DFT results

Formula & Space group & Case & Method & Result \\
\hline
ThOSe & P4/nmm, No. 129 & - & r²SCAN & formation enthalpy -3.2 eV per atom \\
Mn$_2$NiBe & P4mm, No. 99 & - & r²SCAN+rVV10 & formation enthalpy -0.2 eV per atom \\
NaFeO$_3$ & Pnma, No. 62 & - & GGA-PBE & magnetic moment 0.0 Bohr magnetons per atom \\
CaPd$_2$AuGe & P4/nmm, No. 129 & - & r²SCAN & magnetic moment 0.0 Bohr magnetons per atom \\
BaSrGa6Te8 & R-3m & - & r²SCAN+rVV10 & theoretical density 4.90 g cm⁻³; E$_{coh}$ 3.43 eV per atom \\
YAcPdSe2S & Cmcm & compare: mixture & PBE against the same mixture & PBE energy relative to the mixture of competing phases -10 meV per atom \\
CsNbTe$_3$ & C222$_1$, No. 20 & - & r²SCAN & formation enthalpy -0.8 eV per atom \\
Na4RhH5 & I4 & - & r²SCAN & theoretical density 2.62 g cm⁻³; E$_{hull}$ (compound itself excluded from the hull) 78 meV per atom; E$_{coh}$ 2.41 eV per atom; DOS at the Fermi level 0.15 per eV per atom \\